First-principles data

DFT-LDA run on perovskite CaTiO3 supercell of 8 formula units with 1 Ti replaced by Zn and another 2 by Nb, lowest-energy configuration found, zero stress, space group P1, pseudocubic axes with a ≤ b ≤ c (remark: the same calculation in r2SCAN+rVV10 missed its lab check; the cell is polar, so this may be a frozen ferroelectric's response) finished: soft-mode wavenumber along a = 59 1/cm, wavenumber of the soft transverse optical phonon polarised along b = 59 1/cm, soft-mode frequency along the c axis = 80 1/cm, soft-mode fraction of the ionic dielectric tensor component ε_ion,aa = 0.23, fraction of the b-axis ionic permittivity due to the soft mode = 0.37, proportion of the ionic dielectric response along c arising from the soft phonon = 0.10